Calculations on NiAu2In (100) (No. 139) (8.1 Å film) with BEEF-vdW yield a computed band gap of 0.00 eV.
With HSEsol, we obtain for the (100) surface of Np2Ni2In (P4/mbm) (10.5 Å film) (remark: not the ground state) a computed band gap of 0.00 eV.
With rev-vdW-DF2, we obtain for a nanosheet of Hf2ZrSnS8 (No. 6) (1 layer) a computed band gap of 0.82 eV.
Calculations on HfSeTe (100) (No. 216) (9.7 Å film) with HISS yield a computed band gap of 0.58 eV.